Ca2BiTaO6 (P4/mmm)
functional: DFT-PBE
formation enthalpy: -2.13 eV per atom

KLiPb2Cl6 (P4/mmm, No. 123)
functional: DFT-PBE
formation enthalpy: -1.38 eV per atom

Ga2Al2PN3 (Amm2), Ama2 order
functional: DFT (LDA)
remark: doubtful: it includes the strain energy of another functional's geometry
formation enthalpy: -0.91 eV per atom

Be2RuPt (P4/mmm, No. 123)
functional: DFT-PBE
formation enthalpy: -0.48 eV per atom